DFT results

harmonic transition-state theory on r²SCAN+rVV10//rev-vdW-DF2 predicts that the reaction MoCp2Cl2* → MoCp2Cl* + Cl* on Mo(110) precovered with 11.4 O per nm² (1.75 nm² of surface per periodic cell) (remark: the same calculation in rev-vdW-DF2 missed its lab check on clean surfaces' barriers; the layer has a lower arrangement that the search missed; the barrier may be far too high, as the path may not begin at the reactant's lowest pose; the layer rearranges into a higher form than its reference, and a lower one may exist; any barrier to entering the layer is left out; no saddle was found on the path; may be too fast, as any rise to the separated fragments isn't counted) has a common logarithm of the reaction probability per surface collision from the gas phase at 300 °C, layer blocking not included of 0.0.

harmonic transition-state theory on rev-vdW-DF2 predicts that the elementary step Si2H6* → SiH3SiH2* + H* on the Ir(111) surface precovered by 2.5 Me-amd nm⁻² (1.61 nm² cell, Me-amd: N,N'-dimethylacetamidinate) (remark: this method missed its lab check on clean surfaces' barriers; the saddle is mainly another motion than the bond's breaking; further bonds break past the saddle) has a common logarithm of the reaction probability per surface collision from the gas phase at 300 °C, layer blocking not included of -2.5.